Simulation summary

r²SCAN+rVV10 gives a slab of hexagonal wurtzite Al0.75Y0.25N(0001) in contact on both sides with the (0001) surface of short-circuited cobalt electrodes (8 cation planes thick, ordered alloy with zigzag chains of the rarer cation, hcp Co strained to fit the film, abrupt single-domain model, at the interface that the polarization points toward) (remark: not checked against measurements) an areal number density of film Y to electrode Co contacts of 18.8 per nm², a shortest Y(film)–Co(electrode) distance of 2.67 angstrom and an average Y(film)–Co(electrode) contact distance of 3.29 angstrom.